| compound | case | theory | remark | result |
|---|---|---|---|---|
| N at the Σ3 (111)[1-10] symmetric tilt grain boundary in bcc W | one solute atom per 0.70 nm² | r2SCAN | only its sign was checked against measurements | effect of solute on work of separation, per solute atom, Rice-Wang (positive = cohesion-enhancing, negative = embrittling), without solute rearrangement to other surface sites 0.27 eV; ΔW_sep per unit area, no solute redistribution after cleavage 0.06 J m⁻² |
| interstitial C at the (211) twin boundary in θ-CuAl2 | Γ = 1/0.74 atoms/nm² | RPBE | not checked against measurements | effect of solute on work of separation, per solute atom, Rice-Wang (positive = cohesion-enhancing, negative = embrittling), without solute rearrangement to other surface sites -0.05 eV |
| O at the Σ9 (114)[1-10] symmetric tilt grain boundary in bcc Mo | one solute atom per 0.84 nm² | PBEsol | only its sign in r2SCAN was checked against measurements | effect of solute on work of separation, per solute atom, Rice-Wang (positive = cohesion-enhancing, negative = embrittling), without solute rearrangement to other surface sites -1.35 eV |
| niobium at the coincidence-lattice interface between the (110) face of Mo and the (001) face of TiN | 1 solute per 0.84 nm², 12:10 surface unit cell match, twist angle 26.2°, TiN strain -1.9% and -4.1% | r2SCAN | this method missed its lab check; an idealized interface, with no sites tried inside the TiN; may not be fully relaxed; the fracture surfaces are metastable | Rice-Wang change in cleavage work per impurity atom (negative when embrittling), impurity left on the Mo side of the cleaved interface -0.01 eV; change in work of separation per area for cleavage that leaves the solute on molybdenum 0.00 J m⁻² |
| interstitial H at the Σ5 (310)[001] symmetric tilt grain boundary in CsCl-type RuAl | one solute atom per 0.84 nm² | RPBE | not checked against measurements | effect of solute on work of separation, per solute atom, Rice-Wang (positive = cohesion-enhancing, negative = embrittling), without solute rearrangement to other surface sites -0.58 eV |
| Cl incorporated on the Si sublattice where Si-terminated CoSi2(111) meets N-terminated WC-type TaN(0001) in a coincidence lattice | 1 solute per 0.86 nm², 7:12 surface unit cell match, twist angle 10.9°, TaN strain -2.2% and -2.2% | RPBE | the same calculation in r2SCAN missed its lab check; an idealized interface, with no sites tried inside the TaN; a lower structure may exist; the clean interface may be only metastable; the conductor would break within itself first; the fracture surfaces are metastable | solute-induced change in the work of separation per solute atom in the Rice-Wang model, solute on the CoSi2 side after fracture (negative = embrittling) -2.20 eV |
| zinc at the coincidence interface joining Ru(0001) to bcc Ta(110) | one impurity atom per 0.76 nm², near-coincidence match of 6:5 surface cells, in-plane rotation 19.5°, misfit accommodated by straining the tantalum 0.2% and -1.8% | r2SCAN | this method missed its lab check; an idealized interface, with no sites tried inside the Ta; the conductor would break within itself first | Rice-Wang change in cleavage work per impurity atom (negative when embrittling), impurity left on the Ta side of the cleaved interface -0.41 eV; change in work of separation per area for cleavage that leaves the solute on tantalum -0.09 J m⁻² |
| W substituting for Si at the Σ11 (113)[1-10] symmetric tilt grain boundary in fluorite CoSi2 | one solute atom per 0.94 nm² | RPBE | not checked against measurements; the fracture surfaces are metastable | effect of solute on work of separation, per solute atom, Rice-Wang (positive = cohesion-enhancing, negative = embrittling), without solute rearrangement to other surface sites 0.70 eV |
| interfacial Ta in the Mo(110)/N-TaN(0001) coincidence interface (N-terminated TaN, WC structure type) | 1 solute per 1.05 nm², 15:14 surface unit cell match, twist angle 0.4°, TaN strain 1.4% and -0.7% | RPBE | the same calculation in r2SCAN missed its lab check; an idealized interface, with no sites tried inside the TaN; the fracture surfaces are metastable | solute-induced change in the work of separation per solute atom in the Rice-Wang model, solute on the TaN side after fracture (negative = embrittling) -1.04 eV |
| manganese at the coincidence-lattice interface between Cu(111) and the Al-terminated (0001) face of wurtzite-structure AlN | 1 solute per 0.72 nm², 13:9 surface unit cell match, twist angle 13.9°, AlN strain -2.2% and -2.2% | PBEsol | the same calculation in r2SCAN missed its lab check; an idealized interface, with no sites tried inside the AlN; the host has moments that may be an artifact; the conductor would break within itself first; includes a transfer of charge that parted faces wouldn't have | solute-induced change in the work of separation per solute atom in the Rice-Wang model, solute on the AlN side after fracture (negative = embrittling) 0.64 eV |
| cobalt impurity at the (20-21)[1-210] symmetric tilt boundary in hexagonal close-packed ruthenium | Γ = 1/0.72 atoms/nm² | RPBE | only its sign in r2SCAN was checked against measurements | ΔW_sep per solute atom (Rice-Wang), solute at the most stable site of either fracture surface, negative for embrittlement -0.17 eV |
| Ru-site P at the commensurate RuAl(110)/TiN(111) heterointerface, Ti-terminated on the TiN side | 1 solute per 1.64 nm², 13:21 surface unit cell match, twist angle 11.3°, TiN strain 1.7% and -1.2% | RPBE | the same calculation in r2SCAN missed its lab check; an idealized interface, with no sites tried inside the TiN; a lower, rearranged form isn't counted; the conductor would break within itself first | solute-induced change in the work of separation per solute atom in the Rice-Wang model, solute on the RuAl side after fracture (negative = embrittling) -1.16 eV |
| P at the Σ3 (112)[1-10] symmetric tilt grain boundary in fcc Rh | one solute atom per 0.71 nm² | PBEsol | only its sign in r2SCAN was checked against measurements | effect of solute on work of separation, per solute atom, Rice-Wang (positive = cohesion-enhancing, negative = embrittling), without solute rearrangement to other surface sites -1.14 eV |
| Mn at the Ir/TiN coincidence phase boundary with (111) planes facing each other and Ti-terminated TiN | 1 solute per 1.02 nm², 16:13 surface unit cell match, twist angle 13.9°, TiN strain 0.8% and 0.8% | RPBE | the same calculation in r2SCAN missed its lab check; an idealized interface, with no sites tried inside the TiN; the conductor would break within itself first | Rice-Wang change in cleavage work per impurity atom (negative when embrittling), impurity left on the Ir side of the cleaved interface -0.05 eV |
| interstitial N at the Σ9 (221)[1-10] symmetric tilt grain boundary in CsCl-type NiAl | Γ = 1/0.74 atoms/nm² | PBEsol | not checked against measurements; the cut leaves faces that lie above the crystal's plain ones | ΔW_sep per solute atom (Rice-Wang), solute at the most stable site of either fracture surface, negative for embrittlement -0.73 eV |
| interfacial Mn at coincident Ru(0001)/TaN(0001) (WC type, Ta-terminated) | 1 solute per 1.01 nm², 16:13 surface unit cell match, twist angle 13.9°, TaN strain 2.2% and 2.2% | RPBE | the same calculation in r2SCAN missed its lab check; an idealized interface, with no sites tried inside the TaN; the conductor would break within itself first | solute-induced change in the work of separation per solute atom in the Rice-Wang model, solute on the TaN side after fracture (negative = embrittling) 0.11 eV |
| Ru at the Ir Σ11 (113) symmetric tilt GB with [1-10] tilt axis (fcc) | Γ = 1/0.86 atoms/nm² | r2SCAN | only its sign was checked against measurements | ΔW_sep per solute atom (Rice-Wang), solute at the most stable site of either fracture surface, negative for embrittlement -0.04 eV; ΔW_sep per unit area with the solute on its preferred fracture surface, at the most stable site -0.01 J m⁻² |
| Mo at the Ru/Ti coincidence interface (Ru(0001) ∥ Ti(0001)) | one impurity atom per 1.01 nm², near-coincidence match of 16:13 surface cells, in-plane rotation 13.9°, misfit accommodated by straining the titanium 2.2% and 2.2% | r2SCAN | this method missed its lab check; an idealized interface, with no sites tried inside the Ti; the conductor would break within itself first | Rice-Wang change in cleavage work per impurity atom (negative when embrittling), impurity left on the Ti side of the cleaved interface 2.12 eV; change in work of separation per area for cleavage that leaves the solute on titanium 0.34 J m⁻² |
| Mn at the Σ3 (112)[1-10] symmetric tilt grain boundary in fcc Cu | one solute atom per 0.63 nm² | RPBE | only its sign in r2SCAN was checked against measurements | ΔW_sep per solute atom (Rice-Wang), solute at the most stable site of either fracture surface, negative for embrittlement 0.15 eV |
| interstitial F at the Σ11 (113)[1-10] symmetric tilt grain boundary in L12 Al3Sc | Γ = 1/1.11 atoms/nm² | PBEsol | not checked against measurements | ΔW_sep per solute atom (Rice-Wang), solute at the most stable site of either fracture surface, negative for embrittlement -1.67 eV |
| magnesium at the Σ3 (112)[1-10] symmetric tilt grain boundary in fcc aluminum | Γ = 1/0.78 atoms/nm² | RPBE | only its sign in r2SCAN was checked against measurements | ΔW_sep per solute atom (Rice-Wang), solute at the most stable site of either fracture surface, negative for embrittlement -0.11 eV |
| Cl at the coincidence interface of Mo(110) with bcc Ta(110) | one solute atom per 0.63 nm², matched at 9:8 surface cells, rotated by 19.5°, Ta strained by 1.1% and 1.1% | PBEsol | the same calculation in r2SCAN missed its lab check; an idealized interface, with no sites tried inside the Ta; an atom of the conductor has entered the other material | Rice-Wang change in cleavage work per impurity atom (negative when embrittling), impurity left on the Ta side of the cleaved interface -5.63 eV |
| H interstitial at the (011) twin boundary of C54-type TiSi2 | boundary solute density of one atom per 1.13 nm², a, b and c assigned from shortest to longest axis | PBEsol | not checked against measurements | ΔW_sep per solute atom (Rice-Wang), solute at the most stable site of either fracture surface, negative for embrittlement -0.57 eV |
| interstitial N at the coincidence interface of Al3Sc(111) with Si-terminated 3C-SiC(111) | 1 solute per 1.16 nm², 4:13 surface unit cell match, twist angle 13.9°, SiC strain 4.1% and 4.1% | PBEsol | the same calculation in r2SCAN missed its lab check; an idealized interface, with no sites tried inside the SiC; the conductor would break within itself first; includes a transfer of charge that parted faces wouldn't have | solute-induced change in the work of separation per solute atom in the Rice-Wang model, solute on the SiC side after fracture (negative = embrittling) 0.79 eV |